compound & case & functional & remark & lower limit of log10 of the uptake rate on Cu(111) over that on hydroxylated Si3N4 (150 °C) & lower limit of log10 of the uptake rate on Cu(111) over that on hydroxylated Si3N4 (250 °C) & lower limit of log10 of the uptake rate on Cu(111) over that on hydroxylated Si3N4 (350 °C) & upper limit of log10 of the uptake rate on Cu(111) over that on hydroxylated Si3N4 (150 °C) & upper limit of log10 of the uptake rate on Cu(111) over that on hydroxylated Si3N4 (250 °C) & upper limit of log10 of the uptake rate on Cu(111) over that on hydroxylated Si3N4 (350 °C) \\
\hline
bare Cu(111) vs. β-Si$_{3}$N$_{4}$(0001), σ(OH) = 6.0 nm⁻², σ(NH) = 6.0 nm⁻² & initial uptake of dimethylbis(methylcyclopentadienyl)hafnium with no inhibitor, precursor pressure at the surface 10 Pa & transition-state theory on r²SCAN+rVV10 (no better than guessing on published processes) & this method missed its lab check on sticking probabilities; first steps on ideal surfaces, not a film's selectivity; the limits are for a further step that takes 1 s or no time; the slab has a lower form; this approach missed its lab check on selectivity; uptake on Cu(111) may be too high & -2.0 & -1.4 & -1.0 & 2.6 & 1.1 & 0.8 \\